Computed values

Within HSE06 + transition-state theory with r²SCAN prefactors, H interstitial in amorphous InGaZnO4 (cooling rate 270 K/ps) (168-atom sample no. 4) (remark: a learned potential made the glass; the activation energy is too high, to judge by measurements; the highest saddle's energy is only estimated) is found to have a diffusion activation energy of the defect (charge state +1, 100–400 °C) of 1.39 eV and an Arrhenius pre-exponential of the diffusivity as log10(D0 in cm²/s), q = +1, T = 100–400 °C of -1.9.
oxygen vacancy in amorphous mixed Ga–Zn oxide, metal ratio Ga:Zn = 5:1 (174-atom sample no. 7) was studied in DD-PBE0 + transition-state theory with r²SCAN prefactors (remark: a learned potential made the glass; not checked against measurements; the highest saddle's energy is only estimated), where its diffusion activation energy of the defect (charge state +2, 100–400 °C) equals 1.29 eV and its Arrhenius pre-exponential of the diffusivity as log10(D0 in cm²/s), q = +2, T = 100–400 °C equals -2.3.
Within HSE06 + transition-state theory with r²SCAN prefactors, H interstitial in 2:1:3 (In:Ga:Zn) amorphous In-Ga-Zn oxide (162-atom sample no. 1) (remark: a learned potential made the glass; the activation energy is too high, to judge by measurements) is found to have a diffusion activation energy of the defect (charge state +1, 100–400 °C) of 1.36 eV and an Arrhenius pre-exponential of the diffusivity as log10(D0 in cm²/s), q = +1, T = 100–400 °C of -1.6.
oxygen vacancy in amorphous mixed In–Ga oxide, metal ratio In:Ga = 2:1 (180-atom sample no. 5) was studied in DD-PBE0 + transition-state theory with r²SCAN prefactors (remark: a learned potential made the glass; not checked against measurements; corrected for the glass's own relaxation), where its diffusion activation energy of the defect (charge state +2, 100–400 °C) equals 1.09 eV and its Arrhenius pre-exponential of the diffusivity as log10(D0 in cm²/s), q = +2, T = 100–400 °C equals -2.1.
oxygen vacancy in amorphous indium–gallium–zinc oxide (In:Ga:Zn atomic ratio 4:2:3) (mean over samples) was studied in r²SCAN + transition-state theory (remark: a learned potential made the glass; not checked against measurements), where its diffusion activation energy of the defect (charge state +2, 100–400 °C) equals 1.30 eV.
interstitial H in amorphous In-Ga-Zn oxide (In:Ga:Zn = 2:3:1) (174-atom sample no. 2) was studied in HSE06 (relaxed in HSE06) + transition-state theory with r²SCAN prefactors (remark: a learned potential made the glass; the activation energy is too high, to judge by measurements), where its diffusion activation energy of the defect (charge state +1, 100–400 °C) equals 1.54 eV and its Arrhenius pre-exponential of the diffusivity as log10(D0 in cm²/s), q = +1, T = 100–400 °C equals -1.4.
oxygen vacancy in amorphous mixed Ga–Zn oxide, metal ratio Ga:Zn = 2:1 (168-atom sample no. 5) was studied in HSE06 (relaxed in HSE06) + transition-state theory with r²SCAN prefactors (remark: a learned potential made the glass; not checked against measurements; a lower path may be missing), where its diffusion activation energy of the defect (charge state +2, 100–400 °C) equals 1.35 eV and its Arrhenius pre-exponential of the diffusivity as log10(D0 in cm²/s), q = +2, T = 100–400 °C equals -3.0.
Within DD-PBE0 + transition-state theory with r²SCAN prefactors, an O vacancy in amorphous In-Ga-Zn oxide (In:Ga:Zn = 10:1:1) (177-atom sample no. 4) (remark: a learned potential made the glass; not checked against measurements; a lower path may be missing) is found to have a diffusion activation energy of the defect (charge state +2, 100–400 °C) of 1.22 eV and an Arrhenius pre-exponential of the diffusivity as log10(D0 in cm²/s), q = +2, T = 100–400 °C of -2.0.
Within HSE06 (relaxed in HSE06) + transition-state theory with r²SCAN prefactors, oxygen vacancy in amorphous mixed Ga–Zn oxide, metal ratio Ga:Zn = 1:1 (162-atom sample no. 8) (remark: a learned potential made the glass; not checked against measurements) is found to have a diffusion activation energy of the defect (charge state +2, 100–400 °C) of 2.27 eV and an Arrhenius pre-exponential of the diffusivity as log10(D0 in cm²/s), q = +2, T = 100–400 °C of 0.3.
Within HSE06 + transition-state theory with r²SCAN prefactors, oxygen vacancy in amorphous indium–gallium–zinc oxide (In:Ga:Zn atomic ratio 1:1:4) (156-atom sample no. 4) (remark: a learned potential made the glass; not checked against measurements; the highest saddle's energy is only estimated) is found to have a diffusion activation energy of the defect (charge state +2, 100–400 °C) of 1.52 eV and an Arrhenius pre-exponential of the diffusivity as log10(D0 in cm²/s), q = +2, T = 100–400 °C of -0.7.
H interstitial in 4:1:1 (In:Ga:Zn) amorphous In-Ga-Zn oxide (174-atom sample no. 3) was studied in r²SCAN + transition-state theory (remark: a learned potential made the glass; the activation energy is too high, to judge by measurements), where its diffusion activation energy of the defect (charge state +1, 100–400 °C) equals 1.34 eV and its Arrhenius pre-exponential of the diffusivity as log10(D0 in cm²/s), q = +1, T = 100–400 °C equals -1.0.
a-Ga-Zn-O (Ga:Zn = 1:2) containing an H_i defect (156-atom sample no. 3) was studied in DD-PBE0 + transition-state theory with r²SCAN prefactors (remark: a learned potential made the glass; the activation energy is too high, to judge by measurements), where its diffusion activation energy of the defect (charge state +1, 100–400 °C) equals 1.46 eV and its Arrhenius pre-exponential of the diffusivity as log10(D0 in cm²/s), q = +1, T = 100–400 °C equals -0.4.
Within r²SCAN + transition-state theory, a-In-Zn-O (In:Zn = 2:1) containing an H_i defect (168-atom sample no. 7) (remark: a learned potential made the glass; the activation energy is too high, to judge by measurements) is found to have a diffusion activation energy of the defect (charge state +1, 100–400 °C) of 1.24 eV and an Arrhenius pre-exponential of the diffusivity as log10(D0 in cm²/s), q = +1, T = 100–400 °C of -2.0.
oxygen vacancy in amorphous mixed In–Ga oxide, metal ratio In:Ga = 1:5 (180-atom sample no. 6) was studied in HISS + transition-state theory with r²SCAN prefactors (remark: a learned potential made the glass; not checked against measurements; corrected for the glass's own relaxation), where its diffusion activation energy of the defect (charge state +2, 100–400 °C) equals 1.93 eV and its Arrhenius pre-exponential of the diffusivity as log10(D0 in cm²/s), q = +2, T = 100–400 °C equals -1.1.